We ran DFT (r2SCAN) on Ga2TeSe (Ima2) (+3% biaxial strain in the (001) plane) and found that its E_strained − E_unstrained is 6.825 meV/atom and its average in-plane stress (σ_xx + σ_yy)/2 (tensile > 0) is 1.157 GPa.
When orthorhombic NiAl3 (Pmmm, no. 47) (+1.6% isotropic strain within the (001) plane) is calculated with DFT-PBEsol (remark: doubtful), the E_strained − E_unstrained is 1.714 meV/atom.
We ran DFT (r2SCAN) on orthorhombic Cs3AuGe4 (Pmmn, no. 59) ((001) plane strained biaxially by +2.4%, remaining dimensions unchanged) and found that its E_strained − E_unstrained is 3.660 meV/atom and its average in-plane stress (σ_xx + σ_yy)/2 (tensile > 0) is 0.758 GPa.
When orthorhombic TaNb5P6 (Amm2, no. 38) (-2% isotropic strain within the (100) plane) is calculated with PET-MAD-S 1.6 (machine-learned potential), the E_strained − E_unstrained is 11.04 meV/atom and the average in-plane stress (σ_xx + σ_yy)/2 (tensile > 0) is -5.725 GPa.
We ran PET-OMat-S (machine-learned potential) on tetragonal BeHg4Te5 (I-4, no. 82) (+2.4% isotropic strain within the (001) plane) and found that its E_strained − E_unstrained is 4.722 meV/atom and its average in-plane stress (σ_xx + σ_yy)/2 (tensile > 0) is 0.934 GPa.
When BP (P63/mmc) (+0.75% biaxial strain in the (0001) plane) is calculated with GFN1-xTB (tight binding), the E_strained − E_unstrained is 3.110 meV/atom and the average in-plane stress (σ_xx + σ_yy)/2 (tensile > 0) is 3.823 GPa.
We ran MACE-MPA-0 (machine-learned potential) on FeB (P-6m2) (+1.5% uniaxial strain along [1-100], other dimensions held) and found that its E_strained − E_unstrained is 2.149 meV/atom and its uniaxial stress (+ tensile, − compressive) is 5.345 GPa.
When cubic TiRh7 (Fm-3m, no. 225) ((110) plane strained biaxially by +2%, remaining dimensions unchanged) is calculated with GFN1-xTB (tight binding), the E_strained − E_unstrained is 15.51 meV/atom and the average in-plane stress (σ_xx + σ_yy)/2 (tensile > 0) is 7.650 GPa.